| Formula | Symmetry | System | Theory | Remark | Result |
|---|---|---|---|---|---|
| rutile TiO2 with 1 Lu for Ti and 1 interstitial H in 8 formula units | - | lowest arrangement found, stress-free, space group P1 | HSE06 on r2SCAN+rVV10 geometries | not checked against measurements; 4f levels left out | computed band gap 3.74 eV |
| H interstitial in low-density amorphous InGaZnO4 (4.75 g/cm³) | - | q = +1, hydroxyl site: O coordinated by Ga (1.87 Å), In (2.19 Å), In (2.60 Å), next O 1.71 Å away from H | DFT-r2SCAN | a learned potential made the glass; this method's wavenumbers just missed their lab check | harmonic O-H stretch wavenumber 3170 cm-1; O-H bond length 0.993 Å; Bader charge of H 0.63 e |
| bcc-W ATGB Σ3 (44-5)/(-2-27) (tilt axis [1-10]) | - | - | DFT-r2SCAN | this method missed its lab check | grain boundary energy 1.233 J/m²; excess volume per area 0.12 Å |
| interstitial Na atom in organosilicate glass (SiCOH) with a single methyl group per Si | - | charge: +1, configurational average over supercells | DFT-r2SCAN | the glass is a bond-switching model | Bader charge of Na (at the transition state of migration) 0.91 e; net spin moment (at the transition state of migration) 0 μB; distance from Na to its nearest atom (at the transition state of migration) 2.25 Å; strain energy of the glass (at the transition state of migration) 0.41 eV |
| O at the asymmetric 31° grain boundary (-5 -3 4)/(-3 2 1) in θ-CuAl2 | - | lowest configuration found in the search, areal density 3.63 solute atoms/nm² | r2SCAN + Landauer transport | this method missed its lab check on pure metals' clean boundaries; the solute changed the boundary's structure | specific resistance added to the clean boundary's 0.402 fΩ m²; specific resistance 1.40 fΩ m²; mean electron reflection probability (incident from the (-5 -3 4) grain) 57.7 %; mean electron reflection probability (incident from the (-3 2 1) grain) 56.4 %; Landauer conductance per area 0.4070 ×10¹⁵ S/m² |
| initially clean Si(100)-p(2×2) with buckled dimers after adsorption of 3.4 H atoms per nm² | - | 1.18 nm^2 surface supercell | HSE06//r2SCAN+rVV10 | r2SCAN+rVV10 missed its lab check on level shifts | shift of the vacuum level from the unmodified surface (against the potential deep in the slab) -0.20 eV |
| β-Si3N4(0001) with 6.0 OH/nm² and 6.0 NH/nm² | - | reaction N-H* + hexyne → N-(hexyne·H)* (hexyne = 3-hexyne), simulation cell cross-section 1.50 nm² | optB88-vdW//r2SCAN+rVV10 | r2SCAN+rVV10 missed its lab check on barriers; a higher saddle may lie on the way; an unconfirmed saddle; the slab has a lower form | activation barrier (from the adsorbed state) 3.86 eV; transition-state energy (relative to the separated reactants) 3.11 eV |
| Pd2Si | P-62m | free-standing 1.12 nm thick (10-10) film, 14 atomic layers, both faces Pd-terminated and cut 0.34 Å above the next Si layer, 300 K, current along [1-210] | PBEsol + non-self-consistent spin-orbit coupling on rescaled r2SCAN geometries | not checked against measurements | ballistic conductance per width 4.67 G₀/nm; ballistic conductance per cross-sectional area 0.325 ×10¹⁵ S/m²; ratio to the bulk's ballistic conductance per area 0.928; ratio to the bulk's conductivity (at the same constant relaxation time) 0.625 |